DFT results

[CCSD(T)//ωB97X-D3(BJ)] the gas-phase dissociative electron attachment e⁻ + GeH2Et2 → GeH2Et + C2H5⁻ (remark: not checked against measurements): thermochemical threshold at 0 K = 3.47 eV
[CCSD(T)//ωB97X-D3(BJ)] gas-phase dissociative ionization e⁻ + AlH(NEt2) → AlH + NEt2⁺ (rearranged) + 2 e⁻ (remark: not checked against measurements): thermochemical threshold at 0 K = 7.57 eV
[r²SCAN-D4//ωB97X-D3(BJ)] the gas-phase dissociative electron attachment e⁻ + RuH2(PF3)3 → RuH2(PF3)2⁻ + PF3 (remark: not checked against measurements): thermochemical threshold at 0 K = -0.16 eV
[PBE0-D3(BJ)//ωB97X-D3(BJ)] OH⁺ + InF(OH) + 2e⁻ fragmentation channel of gas-phase InF(OH)2 under electron impact (remark: not checked against measurements): thermochemical threshold at 0 K = 16.26 eV
[ωB97M-V//ωB97X-D3(BJ)] gas-phase ion-pair formation e⁻ + AlMe(NH2) → AlMe⁺ + NH2⁻ + e⁻ (remark: not checked against measurements): thermochemical threshold at 0 K = 9.91 eV
[PBE0-D3(BJ)//ωB97X-D3(BJ)] electron-impact ion-pair formation from gas-phase NiHF giving NiH⁺ and F⁻ (remark: not checked against measurements): thermochemical threshold at 0 K = 9.55 eV
[PBE0-D3(BJ)//ωB97X-D3(BJ)] dissociative electron attachment to gas-phase Ga(OH)3 producing Ga(OH)2⁻ and OH (remark: not checked against measurements): thermochemical threshold at 0 K = 2.22 eV
[ωB97M-V//ωB97X-D3(BJ)] the gas-phase dissociative ionization e⁻ + RhF4 → RhF3⁺ + F + 2 e⁻ (remark: not checked against measurements; a ground state's spin is unsure): thermochemical threshold at 0 K = 14.18 eV
[r²SCAN-D4//ωB97X-D3(BJ)] gas-phase dissociative ionization e⁻ + ZrCl4(NCMe) → ZrCl4⁺ + MeCN + 2 e⁻, NCMe: acetonitrile (remark: not checked against measurements): thermochemical threshold at 0 K = 11.78 eV
[CCSD(T)//ωB97X-D3(BJ)] gas-phase dissociative ionization e⁻ + SnMe → Sn + CH3⁺ + 2 e⁻ (remark: not checked against measurements; an atom's spin-orbit lowering may be too small): thermochemical threshold at 0 K = 12.02 eV
[CCSD(T)//ωB97X-D3(BJ)] I atom elimination from SiBr2I2 upon gas-phase electron capture to leave the SiBr2I⁻ anion (remark: not checked against measurements): thermochemical threshold at 0 K = -0.32 eV
[ωB97M-V//ωB97X-D3(BJ)] the gas-phase dissociative ionization e⁻ + LaHEt2 → LaHEt + C2H5⁺ + 2 e⁻ (remark: not checked against measurements): thermochemical threshold at 0 K = 10.75 eV
[CCSD(T)//ωB97X-D3(BJ)] the gas-phase dissociative ionization e⁻ + ZrCpF → ZrCp + F⁺ + 2 e⁻ (remark: not checked against measurements; a ground state's spin is unsure): thermochemical threshold at 0 K = 24.33 eV
[CCSD(T)//ωB97X-D3(BJ)] the gas-phase dissociative electron attachment e⁻ + AlHI2 → AlHI + I⁻ (remark: not checked against measurements): thermochemical threshold at 0 K = 0.51 eV
[B2GP-PLYP-D3(BJ)//ωB97X-D3(BJ)] gas-phase dissociative ionization e⁻ + GaMe(OEt) → Ga(OEt)⁺ + CH3 + 2 e⁻ (remark: not checked against measurements): thermochemical threshold at 0 K = 9.83 eV
[B2GP-PLYP-D3(BJ)//ωB97X-D3(BJ)] gas-phase electron-impact dissociative ionization e + PtF3 → PtF2⁺ + F + 2e (remark: not checked against measurements): thermochemical threshold at 0 K = 13.62 eV
[ωB97M-V//ωB97X-D3(BJ)] the gas-phase ion-pair formation e⁻ + SnF2Cl → SnFCl⁺ + F⁻ + e⁻ (remark: not checked against measurements): thermochemical threshold at 0 K = 9.83 eV
[PBE0-D3(BJ)//ωB97X-D3(BJ)] the gas-phase ion-pair formation e⁻ + MgCp(SMe) → MgCp⁺ + SMe⁻ + e⁻ (remark: not checked against measurements): thermochemical threshold at 0 K = 8.07 eV
[ωB97M-V//ωB97X-D3(BJ)] gas-phase dissociative electron attachment e⁻ + CF3COMe → CH3C(O)CF2 + F⁻, parent molecule: 1,1,1-trifluoroacetone (remark: not checked against measurements): thermochemical threshold at 0 K = 1.60 eV
[ωB97M-V//ωB97X-D3(BJ)] gas-phase electron-impact dissociative ionization e + BH(OH2) → B(OH2)⁺ + H + 2e (remark: not checked against measurements; a structure keeps a stray imaginary mode; the neutral has a lower form): thermochemical threshold at 0 K = 9.76 eV
[B2GP-PLYP-D3(BJ)//ωB97X-D3(BJ)] gas-phase dissociative ionization e⁻ + ZrCl4(NCMe) → ZrCl3(NCMe)⁺ + Cl + 2 e⁻, NCMe: acetonitrile (remark: not checked against measurements): thermochemical threshold at 0 K = 10.56 eV
[r²SCAN-D4//ωB97X-D3(BJ)] F atom elimination from GeF2Cl upon gas-phase electron capture to leave the GeFCl⁻ anion (remark: not checked against measurements): thermochemical threshold at 0 K = 2.01 eV
[r²SCAN-D4//ωB97X-D3(BJ)] the gas-phase dissociative electron attachment e⁻ + Zn(allyl)2 → Zn(allyl) + allyl⁻ (remark: not checked against measurements): thermochemical threshold at 0 K = 1.72 eV
[B2GP-PLYP-D3(BJ)//ωB97X-D3(BJ)] dissociative electron capture by gaseous PH2I to give PHI + H⁻ (remark: not checked against measurements): thermochemical threshold at 0 K = 2.65 eV